{"compound": "LaPtSb", "space_group": "P63/mmc", "method": "r2SCAN", "energy release (−ΔE) on reactive uptake of N2 [eV per molecule]": 0.64, "first-step gravimetric N2 capacity [%]": 3.1}
{"compound": "GdPtSb", "space_group": "F-43m", "method": "r2SCAN", "energy release (−ΔE) on reactive uptake of N2 [eV per molecule]": 1.26, "first-step gravimetric N2 capacity [%]": 2.5}
{"compound": "Mn2Ni2Sb", "space_group": "P3m1", "method": "r2SCAN", "energy release (−ΔE) on reactive uptake of N2 [eV per molecule]": 1.51, "first-step gravimetric N2 capacity [%]": 1.8}
{"compound": "half-Heusler GdPdBi", "method": "r2SCAN", "energy release (−ΔE) on reactive uptake of N2 [eV per molecule]": 2.20, "first-step gravimetric N2 capacity [%]": 3.0}
{"compound": "L21 NdAu2In", "method": "r²SCAN+rVV10", "energy release (−ΔE) on reactive uptake of N2 [eV per molecule]": 1.98}
{"compound": "ErPdSb", "space_group": "P63mc", "method": "r²SCAN+rVV10", "energy release (−ΔE) on reactive uptake of N2 [eV per molecule]": 2.86}
{"compound": "PuMn2Ge2", "space_group": "I4/mmm", "method": "r2SCAN", "energy release (−ΔE) on reactive uptake of N2 [eV per molecule]": 2.65, "first-step gravimetric N2 capacity [%]": 4.2}
{"compound": "LiNdSb2", "space_group": "P4/nmm", "method": "r²SCAN+rVV10", "energy release (−ΔE) on reactive uptake of N2 [eV per molecule]": 0.57}